Q: What does rev-vdW-DF2 give for the reaction CH3C(CH3)NCCH2* → CH3CCH3* + CH2CN* on Ni/Si-terminated NiSi(010) (axes b < a < c)?
A: The breaking N-C bond distance at the TS is 2.82 Å, the absolute value of the transition-state imaginary frequency, frozen slab is 72 cm^-1, the transition-state net Bader charge of the adsorbate is -2.15 e and the change in forward activation energy on including zero-point energy is -0.12 eV.